Calculated properties

diamond-cubic Ge (space group Fd-3m), Cr on Ge's site, at the measured lattice, charge -1, spin 3/2, about C3v symmetry | DD-PBE0 on HSE06 geometries (remark: may be spin-contaminated; sensitive to the k-mesh) | total chromium spin population 3.41 electrons | total germanium spin population -0.41 electrons
gas-phase dissociation MgCp(vinyl)⁺ → Mg(vinyl) + Cp⁺ | ωB97M-V//ωB97X-D3(BJ) (remark: not checked against measurements) | energy of dissociation at 0 K 3.78 eV
β-trisilicon tetranitride, Hf$_{Si}$-O$_{N}$ associate, charge 0, spin 1/2, on the N site with 3 Si at a mean 1.73 Å, about Cs symmetry, nucleus: Si with 4 N at 1.66 to 1.76 Å, 3.05 Å from the atom with the most spin, mean of 2 alike | HSE06 (remark: this charge is never the stable one; the isotropic part lacks core polarization) | isotropic hyperfine interaction with the ²⁹Si nucleus -55.9 MHz | axial component b of the ²⁹Si hyperfine tensor (A∥ = a + 2b) -2.88 MHz
GaAs (gallium(III) arsenide), Ga$_{As}$-O$_{As}$ associate, charge +1 | r2SCAN (remark: such values missed their lab check; the ground state's spin is unsure; one k-point can split like atoms by about 0.3 eV) | As 3d BE shift vs. defect-free bulk in the initial-state approximation (single atom 5.0 Å from the defect centre, higher-valued of 2 environments at this distance) 0.26 eV | initial-state As 3d core-level shift ΔE$_{B}$ with respect to the perfect crystal for the atom at 5.3 Å from the defect centre 0.36 eV | initial-state As 3d core-level shift ΔE$_{B}$ with respect to the perfect crystal for the atom at 5.7 Å from the defect centre 0.21 eV
wurtzite GaN (space group P63mc), As on N's site next to Li on Ga's site, charge +1, spin 1/2, about C1 symmetry, nucleus: N with 1 Li at 1.89 Å and 3 Ga at 1.90 to 1.93 Å, 2.75 Å from the atom with the most spin | DD-PBE0 on HSE06 geometries (remark: a lower, rearranged state exists) | ¹⁴N isotropic hyperfine coupling constant 24.0 MHz | dipolar hyperfine coupling T of ¹⁴N (A∥ = A$_{iso}$ + 2T) 8.07 MHz | ¹⁴N quadrupole coupling constant e²qQ/h -1.14 MHz | spin-up minus spin-down electron count in the atom's Voronoi cell 0.160 electrons
amorphous In-Ga-Zn oxide (In:Ga:Zn = 3:1:1), O atom (bonded to 3 In and 1 Ga; to 3 In without the defect; 3.43 Å from the defect) at interstitial H (charge -1; as a hydroxyl; nearest metals Zn at 2.4 Å, Zn at 2.7 Å, In at 2.7 Å, In at 2.9 Å and In at 2.9 Å) | HSE06 on r2SCAN geometries (remark: such values missed their lab check; a learned potential made the glass; metals trap two of the electrons, and in HSE06 such forms are almost never as stable as charge +1; includes a lasting rearrangement of the glass) | ¹⁷O quadrupolar coupling constant C_Q 3.11 MHz
InP (indium(III) phosphide), P$_{In}$-Va$_{In}$ associate, charge -1 | r2SCAN (remark: such values missed their lab check, which had only other elements; one k-point can split like atoms by about 0.3 eV) | initial-state P 2p core-level shift ΔE$_{B}$ with respect to the perfect crystal for the atom at 4.1 Å from the defect centre -0.86 eV | initial-state P 2p core-level shift ΔE$_{B}$ with respect to the perfect crystal for the atom at 4.2 Å from the defect centre 0.70 eV | initial-state In 3d core-level binding-energy shift relative to the perfect crystal, averaged over 4 atoms 5.4 Å from the defect center -0.49 eV | initial-state In 3d core-level shift ΔE$_{B}$ with respect to the perfect crystal for the atom at 6.1 Å from the defect centre -0.48 eV
interstitial H near the pseudomorphic In$_{0.5}$Ga$_{0.5}$P/GaAs(001) interface, 0.4 Å into the GaAs from interface 1, bonded to 1 P at charge +1, bonded to 1 Ga at charge -1 | TASK (remark: one site in one model; a metastable level in HSE06; its depth differs with its charge; the same calculation in HSE06 missed its lab check) | ε(0/-1) − E$_{VBM}$, GaAs 0.35 eV
alpha-aluminium oxide (space group R$\bar{3}$c), Sc$_{Al}$ defect, charge +1, spin 1/2, about C1 symmetry, nucleus: O with 3 Al at 1.85 to 1.95 Å and 1 Sc at 2.04 Å, 2.49 Å from the atom with the most spin | r2SCAN on HSE06 geometries (remark: in a test radical the isotropic part was over 25% off the all-electron value) | isotropic hyperfine parameter a for ¹⁷O -9.82 MHz | A$_{dip}$(¹⁷O) (A∥ = A$_{iso}$ + 2A_dip) -11.1 MHz
α-cristobalite SiO2(101) with 4.9 single silanols per nm², band of the O-H stretch of OH bonded to Al (2 modes per cell) at the reacting site before the step Al-O-H* + Hf(NMe2)4 → Al-O-Hf(NMe2)3* + HNMe2 (earlier: AlMe3 monomer binds at O-H and loses Me as CH4, then H2O replaces the grafted group's Me with OH, releasing CH4 (twice)), 1.6 nm² cell | PBEsol | average length of the bonds undergoing the stretching vibration 0.967 Å
V_Si near the interface of HfO$_{2}$ over SiO$_{2}$ on Si(110), 0.8 Å into the Si from interface 1, the upper (110) face of Si against SiO2, at a site bonded to 1 O + 3 Si | HSE06 (remark: one site in one model; one charge is only metastable; includes a wider rearrangement of the stack; the carrier is trapped on other atoms nearby; this method missed its lab check; includes rebonding) | vertical charge transition level above the Si VBM (charge -2 → -1) 0.48 eV | lattice relaxation energy following the vertical -2 → -1 transition 1.00 eV | mass-weighted atomic displacement on charge capture or emission, ΔQ (-1/-2) 22.3 amu^½ Å
WC (tungsten monocarbide) (space group P$\bar{6}$m2), B diffusing interstitially, on the way B takes a site of C and pushes that atom out, at the highest saddle for diffusion in three dimensions, B next to 2 C and 2 W | r2SCAN (remark: rough, from a coarse k-mesh) | relaxation volume 9.8 Å^3
baddeleyite-type hafnium dioxide, Nb$_{Hf}$-Sc$_{Hf}$ associate, charge +1, spin 1/2, about C1 symmetry, nucleus: Sc with 7 O at 2.12 to 2.28 Å, part of the defect, 2.19 Å from the atom with the most spin | PBEsol on HSE06 geometries | spin-up minus spin-down electron count in the atom's Voronoi cell -0.007 electrons
Si–C bond-breaking reaction between H2O and the organosilicate low-k model compound Si(OH)$_{3}$-CH$_{3}$ in the aqueous phase, 4 further explicit waters, in pure water, an alternative to the lowest path found, dissociative path | PBE0-D3(BJ)/SMD//B3LYP-D4 (remark: this method missed its lab check; rough, as a constrained structure stands in for a saddle) | effective activation Gibbs energy at 25 °C (maximum rise above the lowest preceding minimum, reactants included) 194.7 kJ mol⁻¹
non-crystalline InGaZnO$_{4}$ formed by cooling at 270 kelvin per picosecond, O atom (neighbours Ga at 1.92 Å (which has 4 O), Zn at 1.96 Å (4 O), Zn at 2.07 Å (4 O), Zn at 2.08 Å (4 O); 2.9 Å from the defect) at an O vacancy (charge +2; the missing O was bonded to 2 In and 2 Zn; nearest metals In at 2.4 Å, Zn at 2.4 Å, In at 2.4 Å, Zn at 2.5 Å and Zn at 3.2 Å), 1 eV broadening, energy scale calibrated to ZnO's measured peak | r2SCAN with half a core hole (remark: such values missed their lab check; a learned potential made the glass) | E$_{onset}$ (O K-edge, σ = 0.25 Mb) 532.55 eV | intensity-weighted mean energy of the O K-edge absorption (528–548 eV) 538.54 eV | oxygen K-shell absorption peak energy E$_{p}$ (only peak) 535.6 eV
amorphous oxide of In and Zn in the atomic ratio 1:2, O atom (bonded to 1 In and 3 Zn; 3.31 Å from the defect) at an O vacancy (charge +2; the missing O was bonded to 2 In and 2 Zn; nearest metals Zn at 2.1 Å, Zn at 2.3 Å, In at 2.4 Å, In at 2.4 Å and Zn at 2.8 Å) | r2SCAN (remark: not checked against measurements; a learned potential made the glass; includes a lasting rearrangement of the glass; without the cell's charged background, about 0.2 eV higher per unit of positive charge; with the core hole its sign may differ) | initial-state O 1s binding energy relative to the average for oxygen in the defect-free film 0.46 eV | initial-state oxygen 1s core-electron binding energy minus that of the same atom without the defect 0.19 eV
BAs (space group F-43m), in shear on (110) along [001], other stresses relaxed | r2SCAN | strain along the plane normal under 21% shear 2.3 % | strain along the plane normal under 23.6% shear 3.6 % | strain along the plane normal under 24.5% shear 4.1 % | strain along the plane normal under 26.2% shear 5.4 % | strain along the plane normal under 28% shear 16.7 %
ordered Hf$_{0.5}$Zr$_{0.5}$O$_{2}$ (space group Pc), Sc$_{Hf}$-Va$_{O}$ associate, on the O site with 2 Hf + 1 Zr neighbours at a mean 2.11 Å, net spin 1 μB at charge 0 and 0 μB at charge -1, in a metastable form at charge -1 | r2SCAN (remark: such energies were too low in their lab check) | vertical emission energy for radiative electron capture at charge state 0 0.05 eV | E$_{opt}$ (vertical), electron photoionization to the conduction band from charge -1 1.60 eV
Ni(tmeda)(CH3)Cl adsorbed on Al-terminated NiAl(100), tmeda: tetramethylethylenediamine | rev-vdW-DF2 (remark: a bond is so stretched that an adsorbate may be little more than its pieces) | Bader charge on the adsorbate (net) -2.18 e | work function change upon adsorption at one adsorbate per 1.49 nm² -0.77 eV | ω$_{max}$ of the adsorbate (harmonic) 3069 cm-1
amorphous InGaZnO_x (In/Ga/Zn molar ratio 3/2/1), O atom (bonded to 2 In and 1 Ga; 2.99 Å from the defect) at an O vacancy holding one H (charge -1; as H on metal; the missing O was bonded to 2 In, 1 Ga and 1 Zn; nearest metals Zn at 1.8 Å, Ga at 2.0 Å, In at 2.2 Å, In at 2.6 Å and In at 3.3 Å) | r2SCAN (remark: not checked against measurements; a learned potential made the glass; it may ionize in a larger cell; metals trap two of the electrons, and in HSE06 such forms are almost never as stable as charge +1; includes a lasting rearrangement of the glass; without the cell's charged background, about 0.2 eV higher per unit of positive charge; with the core hole its sign may differ) | initial-state O 1s binding energy relative to the average for oxygen in the defect-free film 0.41 eV | initial-state oxygen 1s core-electron binding energy minus that of the same atom without the defect 0.05 eV
single In adatom on clean NiSi(010) (Pnma setting with b as the shortest axis) | transition-state theory on rev-vdW-DF2 with r2SCAN+rVV10's prefactor (remark: the same calculation in r2SCAN+rVV10 missed its lab check on barriers; probably depends on the cell's size; the thin slab distorts; the surface is metastable, as it has a lower form) | rate constant k$_{hop}$(25 °C) per path, second easiest direction 910 s⁻¹ | rate constant k$_{hop}$(100 °C) per path, second easiest direction 83000 s⁻¹ | rate constant k$_{hop}$(250 °C) per path, second easiest direction 1.4e+07 s⁻¹ | rate constant k$_{hop}$(400 °C) per path, second easiest direction 2.5e+08 s⁻¹
O-covered buckled-dimer Si$_{0.5}$Ge$_{0.5}$(100)-p(2×2) (19.6 O per nm², starting from the bare surface), 1.23 nm² cell | HSE06//r2SCAN+rVV10 (remark: a rebuilt layer, which a real surface needn't reach; one random arrangement of the alloy; r2SCAN+rVV10 missed its lab check on level shifts) | vacuum-level shift ΔE$_{vac}$ from the unmodified surface, with the slab-interior potential as reference 0.00 eV
monoclinic gallia, Be$_{Ga}$-Fe$_{Ga}$ associate, charge +1, at a 4-fold site of Ga and a 6-fold site of Ga, C1 symmetry, local vibrational mode: the highest of 2 | PBEsol at r2SCAN's lattice (remark: its lab check passed, but had no case like this) | wave number within the harmonic approximation 906 cm-1
reaction NH* + O* → OH* + N* on Si-terminated CoSi2(111) precovered with 9.9 N per nm², 1.12 nm² cell | optB88-vdW//rev-vdW-DF2 (remark: the same calculation in rev-vdW-DF2 missed its lab check on clean surfaces' barriers; the surface itself rearranges; the layer rearranges into a higher form than its reference, and a lower one may exist; an adsorbed state may be short-lived; the program warned about an electronic state; may include a further rebuilding of the surface; a lower minimum lies just before the saddle) | E$_{a}$ relative to separately adsorbed reactants 0.00 eV